Computed values

## Ca2CoIrO6 (space group P21/c)
r²SCAN+U results
compression modulus: 151 GPa

## MnPd₃Pt₄ (space group I4/mmm, no. 139)
r2SCAN results
compression modulus: 212 GPa

## BaMg₆Zn₂ (space group P4/mmm, no. 123)
r2SCAN results
compression modulus: 37 GPa

## Sc₂MgIn (space group Fm-3m, no. 225)
r2SCAN results
compression modulus: 65 GPa